First-principles data

crystal & symmetry & case & theory & remark & harmonic average of the effective mass of holes over crystal directions [m_e] \\
\hline
Ga4AlP5 & I-4 & - & GGA-PBEsol & - & 0.236 \\
BiSb$_{3}$Se$_{4}$Te$_{2}$ & Pm & biaxially strained by -3% in the (001) plane & TPSS & doubtful: the gap is so narrow that the bands may be inverted & 0.142 \\